Simulation summary

Task: estimate the r2SCAN+D3(BJ) result for a sheet of Ga2TeSe in P63mc (3 layers).
Answer: mean distance to the nearest neighbour 2.497 Å, height between the outermost atoms 21.41 Å and mean spacing of the layers 8.283 Å

Task: estimate the PBEsol result for a neutral Ti vacancy in AlB2-type TiB2 in P6/mmm (24-atom cell, Ti-rich).
Answer: formation energy 5.94 eV

Q: What does PBEsol give for Bi substituting for Nb (site 1 of 2) in TaNbN2 in P-6m2 (1 in 12)?
A: The substitution energy is 6.93 eV.

Task: estimate the vdW-DF-cx result for a sheet of YBi<sub>2</sub>SbS<sub>6</sub> in Cm (2 layers) (remark: doubtful).
Answer: ionization potential 5.76 eV